Mn at the Σ5 (001) twist grain boundary in fcc Cu, one segregated atom for every 0.64 nm² of boundary by RPBE (remark: the same calculation in r2SCAN missed its lab check) → segregation energy from a substitutional site in bulk Cu (negative if bound) (most stable site) -0.15 eV